Simulation summary

We ran ωB97X-D3(BJ) on gaseous CoH(CO)4⁺ (doublet, cation of: tetracarbonylhydridocobalt) and found that its largest C-Co-H angle is 174 degrees.